Computed values

## C16H26O2S2 (P-1)
r2SCAN+rVV10 shifted to the HSE06 gap results
refractive index (589 nm, 34° from c): 1.63
index of refraction at 14° to the a-axis for a wavelength of 589 nm: 1.75
refractive index n at 38° from [010] (λ = 589 nm): 1.86

## Sr3CaMn2FeO10 (I4mm)
r2SCAN+U results
atomic volume: 11.7 Å3/atom